With transition-state theory on r2SCAN+rVV10, we obtain for the reaction Hf(NMe2)4 → C8H23HfN4* + H* (by C-H scission; Hf(NMe2)4 = tetrakis(dimethylamido)hafnium) at a full inhibitor layer of acetylacetone (enol) (bound by Hacac → C5H7O2* + ½ H2; 2.5 per nm²), less one molecule per cell, on clean Ru(0001) surface (1.57 nm² surface unit cell, gas-phase pressure of 10 Pa) (remark: not checked against measurements; assumes that the H is carried off; with estimated vibrations) a log10 of the net rate per site in s⁻¹ at 150 °C, ignoring competing reactions of 0.4, a log10 of the net rate per site in s⁻¹ at 250 °C, ignoring competing reactions of -0.9 and a log10 of the net rate per site in s⁻¹ at 350 °C, ignoring competing reactions of -1.8.

Calculations on gaseous Ge2H6⁻ (doublet, anion of: digermane) with ωB97X-D3(BJ) (remark: the ion is at best metastable) yield a Hirshfeld partial charge on the central germanium atom of -0.10 e, a lowest net charge from Hirshfeld population analysis on any single-atom H ligand of the central Ge of -0.15 e, a max. Hirshfeld charge per terminal H on central Ge of -0.12 e, a Hirshfeld charge on the germyl ligand of -0.50 e, a Hirshfeld spin population on the central Ge atom of 0.36 and a minimum Hirshfeld spin population ρs among H atoms bonded only to the central Ge of 0.01.

Calculations on Ti4 cluster on freestanding monolayer MoS2 with one in 16 top S atoms missing (most stable flat-lying geometry) with r2SCAN+rVV10 (remark: the flat form isn't level) yield a min. d(Ti–Ti), intracluster of 2.47 Å, a nearest-neighbor distance to a surface S atom of 2.29 Å, a cluster charge by Bader (QTAIM) partitioning of 2.99 e, a sum of the Hirshfeld spin moments of the cluster atoms of 1.7 μB and an E_adh, frozen free-cluster reference (positive = bound) of 9.83 eV.

With ωB97M-V//ωB97X-D3(BJ), we obtain for the gas-phase dissociation HfEtCl2⁺ (rearranged) → HfEtCl + Cl⁺ (remark: not checked against measurements; the spin-orbit correction may lower a closed shell slightly too much) a D(0 K) of 11.43 eV.

With PBE0-D3(BJ)//ωB97X-D3(BJ), we obtain for the gas-phase ion-pair formation e⁻ + SiMe2(OtBu) → SiMe(OtBu)⁺ + CH3⁻ + e⁻ (remark: not checked against measurements) a 0 K thermochemical limit for the reaction of 9.83 eV.

With RPBE//rev-vdW-DF2, we obtain for the decomposition of adsorbed SiHCl2 to adsorbed SiHCl and adsorbed Cl on silicon-terminated HfSi(210) (indexed with b < c < a) an ETS − EIS, with the adsorbed reactant as initial state of 0.12 eV.

Calculations on AlH2F on Al-terminated γ-TiAl(110) with detailed balance with unit sticking on rev-vdW-DF2 (remark: this method missed its lab check on binding energies; a bond is so stretched that an adsorbate may be little more than its pieces) yield a log10 k_des (s⁻¹) at 200 °C of -3.5, a log10 k_des (s⁻¹) at 300 °C of 0.0 and a log10 k_des (s⁻¹) at 400 °C of 2.5.

Calculations on the gas-phase dissociation Mo(NtBu)H2 → Mo(NtBu)H + H with PBE0-D3(BJ)//ωB97X-D3(BJ) (remark: not checked against measurements) yield a 0 K bond dissociation energy of 2.68 eV.

Calculations on polar orthorhombic HfO2 (space group 29) with cation-site Ca at 3.12% and compensating O vacancies on 1.56% of the O sublattice ((111)-oriented film at +1% biaxial strain, single Hf31CaO63 special quasirandom structure) with PBEsol (remark: not checked against measurements) yield a ⟨ε^S⟩, static relative permittivity of 23.2, a film k value (static, out-of-plane, fixed strain) of 22.7, a mean electronic dielectric constant of 5.06, a static relative permittivity εr along the long axis a at constant strain of 20.5, an εb at fixed strain (static) of 25.1 and a static dielectric constant parallel to the polarization axis c at constant strain of 23.8.

Calculations on a missing O atom in cubic yttrium(III) oxide (Ia-3) (spin magnetic moments of 1 and 0 μB in charge states +1 and 0, respectively) with r2SCAN (remark: such barriers missed their lab check, and real ones can be far lower) yield a classical electron capture barrier at charge +1 from the configuration coordinate diagram of 0.10 eV and a Marcus electron-capture barrier, q = +1 of 0.08 eV.

With LAK on r2SCAN geometries, we obtain for an H atom (neighbours In at 1.97 Å (which has 5 O), In at 1.98 Å (5 O); nearest O at 2.56 and 2.79 Å) at an O vacancy holding one H (charge +1; as H on metal; the missing O was bonded to 4 In; nearest metals In at 2.1 Å, In at 2.1 Å, In at 2.4 Å, In at 2.5 Å and In at 3.6 Å) in amorphous ternary oxide containing indium and zinc in a mole ratio of 1 to 1 (remark: such values missed their lab check, which had only other elements; a learned potential made the glass) an electric quadrupole coupling constant C_Q of the ²H nucleus of 0.049 MHz and an asymmetry parameter of the nuclear quadrupole interaction of 0.24.

With TASK on r2SCAN geometries, we obtain for InAs (F-43m) with C on 6.25% of the As sites (1.1×10²¹ cm⁻³) (periodic array of neutral dopants, at the undoped r2SCAN+rVV10 lattice, no spin-orbit coupling) (remark: not checked against measurements) a depth of EF below the valence-band edge for rigid undoped-host bands with the same hole count of 0.292 eV and a g(EF) of the undoped host in the rigid-band model at equal hole concentration of 6.1e+21 per eV per cm³.

Calculations on HfCl4 adsorbed on a full inhibitor layer of hexafluoroacetylacetone (enol) (bound by Hhfac + NH2* → C5HO2F6* + NH3; 1.7 per nm²), less one molecule per cell, on amorphous Si3N4 with 4.3 NH2 and 4.3 NH per nm² (1.16 nm² cell, gas at 10 Pa) with transition-state theory on rev-vdW-DF2//r2SCAN+rVV10 (remark: not checked against measurements; one patch of a glass that a learned potential made; the slab has a lower form; with estimated vibrations) yield a log10 of the fractional coverage of physisorbed or chemisorbed intact molecules in equilibrium with the gas at 250 °C, not counting reactions of 0.0.

With r2SCAN-D4//PBE0-D3(BJ), we obtain for the gas-phase reaction TaCp(CO)4 → Ta(CO)4 + Cp (remark: not checked against measurements) a ΔrH(298 K) of 485.4 kJ mol⁻¹.

With r2SCAN, we obtain for a Zn atom (bonded to 4 O; 3.49 Å from the defect) at interstitial H (charge +1; as a hydroxyl; nearest metals Ga at 2.5 Å, In at 2.8 Å, In at 2.9 Å, In at 3.0 Å and In at 3.0 Å) in low-density amorphous structure of InGaZnO4 at 4.75 grams per cubic centimetre (remark: not checked against measurements; a learned potential made the glass; includes a lasting rearrangement of the glass; without the cell's charged background, about 0.2 eV higher per unit of positive charge; with the core hole its sign may differ) an initial-state Zn 1s core-level shift (CLS) from the mean Zn binding energy in the defect-free film of -0.23 eV and a ΔEB(Zn 1s, initial state) with respect to the same site in the defect-free cell of 0.05 eV.

With r2SCAN-D4//ωB97X-D3(BJ), we obtain for the gas-phase ion-pair formation e⁻ + Ta(NtBu)H2 → Ta(NtBu)H⁺ + H⁻ + e⁻ (remark: not checked against measurements) a 0 K thermochemical limit for the reaction of 9.16 eV.

Calculations on interstitial Cl in amorphous In-Ga-Zn oxide (In:Ga:Zn = 4:2:3) (at a site where it rests at charge -1 as a chloride ion, with Cl bonded to Zn at 2.39 Å, Zn at 2.44 Å, Zn at 2.54 Å, Fermi level at the conduction band minimum, against ½Cl2) with DD-PBE0 (remark: a learned potential made the glass; not checked against measurements; one site in one model) yield a formation energy in charge state -1 of -1.03 eV.

Calculations on the As_Mo defect 4.4 Å below the Mo(110) surface with RPBE on rescaled rev-vdW-DF2 geometries (remark: the same calculation in rev-vdW-DF2 missed its lab check on pure metals) yield a substitution energy E_sub with AsH3 gas minus 3/2 H2 as the As reservoir and solid Mo as the Mo reservoir of 0.10 eV.

With r2SCAN, we obtain for Si (Fd-3m) with In on 0.463% of the Si sites (2.3×10²⁰ cm⁻³) (periodic array of neutral dopants, at the undoped r2SCAN lattice, no spin-orbit coupling) (remark: not checked against measurements) a doped-to-undoped band velocity ratio at the Fermi surface, corrected for supercell band folding of 0.90, a retained spectral weight (unfolded band, Fermi surface) of 73 %, a site-projected band weight on In (Fermi surface) of 6.3 % and a replaced-atom character of the undoped band at the Fermi surface of 0.5 %.

Calculations on the second transition state in the aqueous cleavage of the Ge-O bond of Ge(OH)3-OSiH3 (a cluster model of SiGe's oxide) by acetic acid (3 further explicit waters, etchant at 1 mol/L, associative path; at this point: H transfer) with ωB97M-V/SMD//B3LYP-D4 yield a Wiberg index of the scissile Ge–O bond to the leaving group of 0.44, an intrinsic atomic orbital (IAO) charge on the Ge center of 1.72 e and a charge of the departing O atom in the intrinsic atomic orbital basis of -0.91 e.

Calculations on the reaction Cl* + H* → HCl(g) (recombinative desorption) at neighbouring atoms of two dimers in one row (Ge-Cl and Ge-H) on otherwise clean Si0.5Ge0.5(001)-2×1, strained to the lattice of Si (−2.0%) (2.36 nm² cell) with r2SCAN+rVV10 (remark: one random arrangement of the alloy; the saddle may be that of another motion) yield a ZPE correction to Ea of -0.03 eV.

Calculations on the gas-phase reaction SbH2(OiPr) → SbH3 + Me2CO with transition-state theory on ωB97M(2)//PBE0-D3(BJ) (remark: not checked against measurements) yield a lg(k∞/s⁻¹) at T = 200 °C of -11.7, a lg(k∞/s⁻¹) at T = 300 °C of -7.3 and a lg(k∞/s⁻¹) at T = 400 °C of -4.3.

Calculations on substitutional O in diamond cubic elemental silicon (charge +1, C2v symmetry, atom: the defect's O, with 2 Si as neighbours) with r2SCAN yield a largest eigenvalue of the on-site force-constant matrix (all other atoms held fixed) of 29.4 eV/Å², an on-site IFC (intermediate axis, other atoms fixed) of 6.19 eV/Å² and a self-force constant along the softest principal axis with the rest of the lattice frozen of 2.97 eV/Å².

With ωB97M-V/C-PCM//B3LYP-D4, we obtain for the aqueous oxidation of the Si-H bond of Si(OH)-H on an edge of a ten-atom cage cut from silicon and capped with H, as on a (100) face (a cluster model of silicon) by HO2⁻ (reactants plus 3 explicit H2O, etchant conc. 1 M, multistep oxidative route) (remark: this method missed its lab check; probably too high, as this functional overestimates saddles with a long O-O bond) a ΔG(TS2) vs. separated reactants (O–H formation, Si–H and O–O scission, H transfer, 25 °C) of 43.9 kJ mol⁻¹.

With PBEsol + Boltzmann transport, we obtain for HfNi2Si2 (I4/mmm) (remark: the same calculation in r2SCAN missed its lab check) an EMFP at 295 K, ∥ a (ρλ product / phonon-limited resistivity) of 7.72 nm, an electron mean free path in the c direction at 295 K, as the ρλ product over the electron-phonon resistivity of 8.53 nm, a λe along a (current-weighted, T = 295 K) of 8.69 nm and a current-weighted electron MFP along c at 295 K of 9.37 nm.

With r2SCAN-D4//ωB97X-D3(BJ), we obtain for gaseous SiF4(NHMe2) (name: (dimethylamine)tetrafluorosilicon) (remark: not checked against measurements; the ion is at best metastable; a dipole-bound anion wouldn't show in this basis) an adiabatic EA (anion relaxes to weakly associated fragments) of -0.44 eV.

Calculations on the decomposition of adsorbed CCHCHCHCHC to adsorbed CCHCHCHCC and adsorbed H on silicon-terminated TiSi(210) (indexed with b < c < a) with r2SCAN+rVV10//rev-vdW-DF2 (remark: the same calculation in rev-vdW-DF2 missed its lab check) yield an ETS − EIS, with the adsorbed reactant as initial state of 1.43 eV.

With HSE06, we obtain for substitutional N on the O site next to substitutional Mg on the Si site in low quartz (silicon dioxide) (charge -1, spin 1, about C1 symmetry, nucleus: Mg with 3 O at 1.84 to 1.86 Å and 1 N at 2.12 Å, part of the defect, 2.12 Å from the atom with the most spin) (remark: the isotropic part lacks core polarization) a principal value of A(²⁵Mg) with the lowest magnitude of 0.61 MHz, a magnesium-25 hyperfine interaction along the principal axis of second-strongest coupling of 1.80 MHz and a largest-magnitude ²⁵Mg A-tensor eigenvalue of 1.84 MHz.

With r2SCAN on r2SCAN+rVV10 geometries, we obtain for Y_Hf–V_O complex at the 180° (010) domain wall in orthorhombic Pca2_1 Hf0.5Zr0.5O2 (unchanged tetragonal pattern, no offset of the polar layers, alternating (001) cation layers, defect complex of charge +1 at (0, 0, 0) and (0.25, -0.25, 0.25) in the nonpolar parent's unit cell, 3-coordinated O site, one complex per 53 Å² of domain wall, wall propagating by O shifts within the same cation tetrahedron) (remark: not checked against measurements; the wall slides freely from some places; a well on the path isn't counted; uncorrected for its images' field, which can attract the wall) an overall energy barrier for the domain wall to pass the defect, easier direction of 0.577 eV and an overall energy barrier for the domain wall to pass the defect, harder direction of 0.640 eV.

With scalar-relativistic CCSD(T), we obtain for the beryllium–chlorine neutral-atom pair in isolation (lowest-energy state found, zero impact parameter, as a function of c.m. collision energy) (remark: not checked against measurements) a turning-point distance for a collision energy of 1000 eV of 0.2647 Å and a turning-point distance for a collision energy of 3000 eV of 0.1424 Å.

With r2SCAN, we obtain for the 180-degree domain wall lying in (100) in ferroelectric Pca21 Hf0.5Zr0.5O2 (with the tetragonal pattern reversed and the polar layers in register, cations ordered in planes that alternate along c, at +2% biaxial strain across the polar axis) (remark: not checked against measurements) a wall energy of 361.3 mJ/m², a wall-migration energy barrier for a single step of the entire wall, with O moving across the cation plane of 28.3 mJ/m² and a change in polarisation across the wall, with O crossing the cation plane of 145.3 μC/cm2.

With ωB97M-V//PBE0-D3(BJ), we obtain for the gas-phase reaction Hf(NMe2)3(StBu) → Hf(NMe2)3(SH) + Me2C=CH2 (remark: not checked against measurements) a one-step enthalpy of the transition state relative to the reactants at 298 K of 222.1 kJ mol⁻¹, a single-step Gibbs free energy barrier at 298 K and 1 bar of 215 kJ mol⁻¹, a single-step Gibbs free energy barrier at 500 K and 1 bar of 211 kJ mol⁻¹ and a single-step Gibbs free energy barrier at 700 K and 1 bar of 208 kJ mol⁻¹.